Simulation summary

According to DFT (r2SCAN), ThAu2 [P6/mmm] has a net moment of 0.00 μB per atom.
According to hybrid DFT (HSE06), SrBiO3 [P21/c] has a net moment of 0.00 μB per atom.